First-principles data

Q: What does r2SCAN meta-GGA give for a Zn atom (with a share of the trapped electrons; neighbours O at 1.98, 2.01 and 2.10 Å; nearest metal Ga at 2.50 Å; 1.64 Å from the defect) at an O vacancy with one H 2.2 Å away (charge -1; as H on metal; the missing O was bonded to 1 Ga and 2 Zn; the metals nearest to the vacant site are Zn at 1.6 Å, Ga at 1.7 Å, Zn at 1.7 Å, Zn at 2.7 Å and Zn at 3.3 Å) in a-InGaZnO$_{4}$ (remark: a learned potential made the glass; it may ionize in a larger cell; metals trap two of the electrons, and in HSE06 such forms are almost never as stable as charge +1)?
A: The Δn$_{s}$ in the atomic sphere relative to the same atom without the defect is 0.07.